Calculated properties

Task: estimate the r2SCAN+rVV10 result for platinum ditelluride (space group P6₃mc).
Answer: 1L electron affinity 4.12 eV, layer thickness z_max − z_min from atomic coordinates 2.81 Å, lattice strain on going from bulk to free-standing monolayer -0.9 %, layer-to-layer distance in the crystal 5.74 Å and shortest distance between atoms in adjacent layers 3.75 Å

Task: estimate the r2SCAN+rVV10 result for PbAtF (space group P4/nmm).
Answer: 1L electron affinity 4.13 eV, layer thickness z_max − z_min from atomic coordinates 6.29 Å, lattice strain on going from bulk to free-standing monolayer -0.5 %, layer-to-layer distance in the crystal 9.31 Å and shortest distance between atoms in adjacent layers 4.31 Å

Task: estimate the r2SCAN+rVV10 result for Bi₂Ge₂S₅ (space group P3̄m1).
Answer: 1L electron affinity 5.06 eV, layer thickness z_max − z_min from atomic coordinates 12.84 Å, lattice strain on going from bulk to free-standing monolayer 0.0 %, layer-to-layer distance in the crystal 15.66 Å and shortest distance between atoms in adjacent layers 3.62 Å

Q: What does r2SCAN+rVV10 give for Cu₃(SeO₃)₂F₂ (space group C2/m)?
A: The 1L electron affinity is 4.28 eV, the layer thickness z_max − z_min from atomic coordinates is 3.89 Å, the layer-to-layer distance in the crystal is 6.31 Å and the shortest distance between atoms in adjacent layers is 2.60 Å.

Q: What does r2SCAN+U+rVV10 give for Mn₂PdO₆ (space group P3̄1m)?
A: The 1L electron affinity is 6.30 eV, the layer thickness z_max − z_min from atomic coordinates is 1.93 Å, the lattice strain on going from bulk to free-standing monolayer is -0.2 %, the layer-to-layer distance in the crystal is 4.37 Å and the shortest distance between atoms in adjacent layers is 2.90 Å.

Task: estimate the r2SCAN+rVV10 result for PbAc₂Br₈ (space group C2/m).
Answer: 1L electron affinity 3.38 eV, layer thickness z_max − z_min from atomic coordinates 4.37 Å, layer-to-layer distance in the crystal 6.25 Å and shortest distance between atoms in adjacent layers 3.78 Å

Q: What does r2SCAN+rVV10 give for Sr₂CuO₂I₂ (space group I4/mmm)?
A: The 1L electron affinity is 5.90 eV, the layer thickness z_max − z_min from atomic coordinates is 6.78 Å, the lattice strain on going from bulk to free-standing monolayer is 0.0 %, the layer-to-layer distance in the crystal is 9.91 Å and the shortest distance between atoms in adjacent layers is 4.25 Å.

Task: estimate the r2SCAN+rVV10 result for Ag2TeCl6 (space group R-3).
Answer: 1L electron affinity 4.32 eV, layer thickness z_max − z_min from atomic coordinates 2.93 Å, lattice strain on going from bulk to free-standing monolayer 0.3 %, layer-to-layer distance in the crystal 5.69 Å and shortest distance between atoms in adjacent layers 3.55 Å